DFT (PBEsol) predicts that rhombohedral Li₂AgBiF₆ in #146 (remark: without LO-TO splitting) has a highest Γ-point phonon frequency of 404 cm-1.
r2SCAN meta-GGA predicts that NiZn5 in R32 (remark: without LO-TO splitting) has a highest Γ-point phonon frequency of 239 cm-1.
AM05 gives tetragonal Fe₂Pt₃ in #139 (constrained to the Fe₂Ni₃ lattice) a calculated band-gap energy of 0.00 eV.
r2SCAN+rVV10 predicts that trigonal Ga₄Al₂N₅Sb in #156 has a density of states within about 0.4 eV of the Fermi energy of 0.091 states/eV per atom.
When MgO (rock-salt, Fm-3m) is measured, the band gap is 7.8 eV (approximate). AM05 predicts that h-MgO has a calculated direct band gap of 3.487 eV.
r2SCAN+SOC predicts that tetragonal Y₃ZnHgIn in #139 has an atomic volume of 24.9 Å³/atom.
HSE03 predicts that hexagonal ScInO₂ in #194 (remark: doubtful: the gap is so narrow that the bands may be inverted) has an electron effective mass m* of 0.21 m_e.
rev-vdW-DF2 predicts that rhombohedral ordered Mg₀.₅Cd₀.₅O in #166 (+2% equibiaxial strain in (0001)) has a total energy per atom referenced to zero strain of 7.004 meV atom⁻¹ and a mean in-plane stress (negative in compression) of 4.986 GPa.
PET-OMat-S+D3(BJ) (machine-learned potential) predicts that orthorhombic ScInS₃ in #36 has a wavenumber of the lowest-lying optical phonon at the Brillouin zone centre (negative if imaginary) of 46.59 cm-1.
r2SCAN meta-GGA predicts that rock-salt InSe in Fm-3m has an atomic volume of 25.2 Å³/atom.
r2SCAN meta-GGA gives monoclinic BaGeAs₂O₈ in #12 (+1% equibiaxial strain in (001)) a total energy per atom referenced to zero strain of 1.683 meV atom⁻¹ and a mean in-plane stress (negative in compression) of 1.897 GPa.
DD-r2SCANH predicts that orthorhombic ordered Mg₀.₇₅Zn₀.₂₅O in #47 (under 16 GPa pressure) has a calculated band-gap energy of 7.13 eV.
PET-MAD-S 1.6 (machine-learned potential) predicts that rhombohedral Sb₂Se₃ in #167 has a wavenumber of the lowest-lying optical phonon at the Brillouin zone centre (negative if imaginary) of -29.41 cm-1.
DFT-LDA predicts that tetragonal ScRhZn₂ in #139 has an atomic volume of 14.3 Å³/atom.
r2SCAN meta-GGA gives NaLiBeS2 in Ima2 a low-frequency dielectric constant of 15.0.
DFT (PBEsol) gives orthorhombic WRu₃O₈ in #71 a ΘD (elastic) of 514.7 K.